DFT results

| Crystal | Symmetry | Method | Result | experiment |
|---|---|---|---|---|
| PbFe3O(PO4)3 | P21/m | r²SCAN+U shifted to the HSE06 gap | RI (long-wavelength limit) 1.90; high-frequency dielectric constant ε_∞ 3.60; real refractive index (589 nm) 1.96; birefringence in the long-wavelength limit 0.028; refractive-index anisotropy at 589 nm 0.038; constringence 17 | - |
| Cd3NpO6 | R-3 | r²SCAN shifted to the HSE06 gap | RI (long-wavelength limit) 2.09; high-frequency dielectric constant ε_∞ 4.36; real refractive index (589 nm) 2.15; birefringence in the long-wavelength limit 0.021; refractive-index anisotropy at 589 nm 0.024; constringence 23 | - |
| KCrO3F (potassium fluorochromate) | P1 | r²SCAN shifted to the HSE06 gap | RI (long-wavelength limit) 1.81; high-frequency dielectric constant ε_∞ 3.29; real refractive index (589 nm) 1.87; birefringence in the long-wavelength limit 0.198; refractive-index anisotropy at 589 nm 0.223; constringence 20 | KCrO3F (tetragonal, I41/a): refractive index 1.622 (single crystal, in the basal plane) |
| S6 Sc3 U1 | P21/m | r²SCAN shifted to the HSE06 gap | RI (long-wavelength limit) 3.81; high-frequency dielectric constant ε_∞ 14.5; real refractive index (589 nm) 2.90; birefringence in the long-wavelength limit 1.293; refractive-index anisotropy at 589 nm 0.233; energy at which direct absorption first reaches 1 per micrometre 0.47 eV | - |
| At2 Pb3 Te2 | C2/m | r²SCAN shifted to the HSE06 gap + SOC | RI (long-wavelength limit) 4.17; high-frequency dielectric constant ε_∞ 17.4; real refractive index (589 nm) 4.10; birefringence in the long-wavelength limit 0.809; refractive-index anisotropy at 589 nm 0.269; energy at which direct absorption first reaches 1 per micrometre 0.70 eV | - |
| Br8 Na1 Sb1 Sn2 | P2/m | r²SCAN+rVV10 shifted to the HSE06 gap | RI (long-wavelength limit) 2.34; high-frequency dielectric constant ε_∞ 5.50; real refractive index (589 nm) 2.63; birefringence in the long-wavelength limit 0.098; refractive-index anisotropy at 589 nm 0.243; energy at which direct absorption first reaches 1 per micrometre 2.56 eV | - |
| Rb3 S3 Tl1 | C2/m | r²SCAN+rVV10 shifted to the HSE06 gap | RI (long-wavelength limit) 2.00; high-frequency dielectric constant ε_∞ 3.98; real refractive index (589 nm) 2.12; birefringence in the long-wavelength limit 0.128; refractive-index anisotropy at 589 nm 0.167; constringence 9.1 | - |
| In3 Na4 O8 Pd1 | C2/m | r²SCAN shifted to the HSE06 gap | RI (long-wavelength limit) 2.03; high-frequency dielectric constant ε_∞ 4.10; real refractive index (589 nm) 2.19; birefringence in the long-wavelength limit 0.181; refractive-index anisotropy at 589 nm 0.323; energy at which direct absorption first reaches 1 per micrometre 2.28 eV | - |
| Li3 Se4 V1 | P-43m | r²SCAN+rVV10 shifted to the HSE06 gap | RI (long-wavelength limit) 2.14; high-frequency dielectric constant ε_∞ 4.56; real refractive index (589 nm) 2.34; energy at which direct absorption first reaches 1 per micrometre 2.97 eV; theoretical blueshift of the absorption onset from the bandgap 0.52 eV; energy at which direct absorption first reaches 10 per micrometre 3.00 eV | - |
| C11H21NO7 | P21 | r²SCAN+rVV10 shifted to the HSE06 gap | RI (long-wavelength limit) 1.57; high-frequency dielectric constant ε_∞ 2.46; real refractive index (589 nm) 1.58; birefringence in the long-wavelength limit 0.067; refractive-index anisotropy at 589 nm 0.072; constringence 65 | - |
| RbAgPuCl6 | P-31c | r²SCAN+rVV10 shifted to the HSE06 gap | RI (long-wavelength limit) 1.78; high-frequency dielectric constant ε_∞ 3.15; real refractive index (589 nm) 1.90; birefringence in the long-wavelength limit 0.101; refractive-index anisotropy at 589 nm 0.325; energy at which direct absorption first reaches 1 per micrometre 1.85 eV | - |
| Li1 Pm2 S4 Tl1 | Cmcm | r²SCAN+rVV10 shifted to the HSE06 gap | RI (long-wavelength limit) 2.46; high-frequency dielectric constant ε_∞ 6.03; real refractive index (589 nm) 2.63; birefringence in the long-wavelength limit 0.052; refractive-index anisotropy at 589 nm 0.065; energy at which direct absorption first reaches 1 per micrometre 2.48 eV | - |